DFT results

crystal  system  theory  remark  result
V_As+F defect near the interface of a pseudomorphic In0.5Ga0.5As film on InP(001)  0.8 Å from interface 1 on the In0.5Ga0.5As side  HISS  one site in one model; not checked against measurements  binding energy (positive if bound) relative to a free F atom (charge +2 before and after) 5.56 eV; binding energy (positive if bound) relative to a free F atom (charge +1 before and after) 4.50 eV; binding energy (positive if bound) relative to a free F atom (Fermi level at the VBM of In0.5Ga0.5As) 5.29 eV; binding energy (positive if bound) relative to a free F atom (Fermi level at mid-gap of In0.5Ga0.5As) 4.88 eV
model 2 of an F-containing O vacancy near the interface of SiO2 on Si(001)  depth in Si = 0.8 Å, relative to interface 1  HSE06  one site in one model; not checked against measurements  binding energy (positive if bound) relative to a free F atom (Fermi level at the VBM of Si) 4.51 eV; binding energy (positive if bound) relative to a free F atom (Fermi level at mid-gap of Si) 3.95 eV; binding energy (positive if bound) relative to a free F atom (Fermi level at the CBM of Si) 4.15 eV
an N dangling bond (backed by two Si) with added F near the interface of Si3N4 on the polar faces of Al0.25Ga0.75N  3.3 Å into the amorphous Si3N4 from interface 1, the metal face, (0001), of Al0.25Ga0.75N against Si3N4  HISS  one site in one model; the site was built around H, so may be tight; a lower structure may be missing; a nearby site is lower; a lower state of another sort isn't counted; not checked against measurements  binding energy (positive if bound) relative to a free F atom (charge 0 before and after) 2.37 eV; binding energy (positive if bound) relative to a free F atom (Fermi level at the VBM of Al0.25Ga0.75N) 1.88 eV